At the DFT-PBEsol level, scandium-doped Hf<sub>0.5</sub>Zr<sub>0.5</sub>O<sub>2</sub>, monoclinic P21/c polymorph, 6.25% cation-site substitution, 1.56% of O sites vacant as compensation (Hf<sub>15</sub>Zr<sub>15</sub>Sc<sub>2</sub>O<sub>63</sub> SQS supercell, one configuration, matched to the polar phase's (001) plane at +1% biaxial strain, own lowest-energy orientation) (remark: not checked against measurements) shows an energy relative to the polar Pca21 film of -53.1 meV per formula unit.
At the DFT-r2SCAN level, the orthorhombic antipolar polymorph of ZrO<sub>2</sub> with Pbca symmetry (+2% biaxial strain relative to the polar phase's (111) plane, lowest-energy orientation for this phase) (remark: not checked against measurements) shows an energy relative to the polar Pca21 film of 3.1 meV per formula unit.
At the r²SCAN+rVV10 level, polar orthorhombic (Pca21) ZrO2 with Ca on 3.12% of the cation sites and compensating vacancies on 1.56% of the O sites (clamped to the polar phase's (001) plane at 0% biaxial strain, in its own lowest orientation, one quasi-random Zr31CaO63 cell) (remark: not checked against measurements) shows an energy relative to the polar Pca21 film of 0.0 meV per formula unit.
According to DFT-r2SCAN, vacancy-compensated Ca-doped HfO<sub>2</sub> in the antipolar Pbca structure, 3.12% Ca on cation sites, 1.56% V_O on O sites (Hf<sub>31</sub>CaO<sub>63</sub> SQS supercell, one configuration, matched to the polar phase's (001) plane at 0% biaxial strain, own lowest-energy orientation) (remark: not checked against measurements) has an energy relative to the polar Pca21 film of -13.2 meV per formula unit.
According to r²SCAN+rVV10, antipolar orthorhombic (Pbca) Hf0.5Zr0.5O2 with Mg on 3.12% of the cation sites and compensating vacancies on 1.56% of the O sites (clamped to the polar phase's (111) plane at +1% biaxial strain, in its own lowest orientation, one quasi-random Zr16Hf15MgO63 cell) (remark: not checked against measurements) has an energy relative to the polar Pca21 film of -7.2 meV per formula unit.
According to DFT (LDA), the antipolar Pbca phase of ZrO<sub>2</sub> with 6.25% Ti substitution on the cation sublattice (Zr<sub>30</sub>Ti<sub>2</sub>O<sub>64</sub> SQS supercell, one configuration, matched to the polar phase's (001) plane at -2% biaxial strain, own lowest-energy orientation) (remark: not checked against measurements) has an energy relative to the polar Pca21 film of -38.9 meV per formula unit.
According to r²SCAN+rVV10, monoclinic (P21/c) Hf0.5Zr0.5O2 (clamped to the polar phase's (111) plane at 0% biaxial strain, in its own lowest orientation, one quasi-random Hf16Zr16O64 cell) (remark: not checked against measurements; the monoclinic phase is strongly distorted) has an energy relative to the polar Pca21 film of 47.4 meV per formula unit.
At the HSE06 on r²SCAN+rVV10 geometries level, polar orthorhombic (Pca21) Hf0.5Zr0.5O2 with Ge on 6.25% of the cation sites (clamped to the polar phase's (111) plane at +2% biaxial strain, in its own lowest orientation, one quasi-random Hf15Zr15Ge2O64 cell) (remark: not checked against measurements) shows an energy relative to the polar Pca21 film of 0.0 meV per formula unit.
At the DFT-PBEsol level, tetragonal (P42/nmc) ZrO<sub>2</sub>:Sc with Sc at a cation-site fraction of 6.25% and compensating V_O at an O-site fraction of 1.56% (Zr<sub>30</sub>Sc<sub>2</sub>O<sub>63</sub> SQS supercell, one configuration, matched to the polar phase's (111) plane at 0% biaxial strain, own lowest-energy orientation) (remark: the same calculation in r2SCAN+rVV10 missed its lab check) shows an energy relative to the polar Pca21 film of 11.5 meV per formula unit.
At the HSE06 on r²SCAN+rVV10 geometries level, polar orthorhombic (Pca21) HfO<sub>2</sub> with Ba on 3.12% of the cation sites and compensating vacancies on 1.56% of the O sites (Hf<sub>31</sub>BaO<sub>63</sub> SQS supercell, one configuration, matched to the polar phase's (111) plane at -1% biaxial strain, own lowest-energy orientation) (remark: not checked against measurements) shows an energy relative to the polar Pca21 film of 0.0 meV per formula unit.
According to HSE06 on r²SCAN+rVV10 geometries, antipolar orthorhombic (Pbca) ZrO2 with Ce on 6.25% of the cation sites (clamped to the polar phase's (001) plane at -1% biaxial strain, in its own lowest orientation, one quasi-random Zr30Ce2O64 cell) (remark: not checked against measurements) has an energy relative to the polar Pca21 film of -8.7 meV per formula unit.
At the r²SCAN+rVV10 level, vacancy-compensated Mg-doped ZrO<sub>2</sub> in the antipolar Pbca structure, 3.12% Mg on cation sites, 1.56% V_O on O sites (Zr<sub>31</sub>MgO<sub>63</sub> SQS supercell, one configuration, matched to the polar phase's (001) plane at -3% biaxial strain, own lowest-energy orientation) (remark: not checked against measurements) shows an energy relative to the polar Pca21 film of -82.8 meV per formula unit.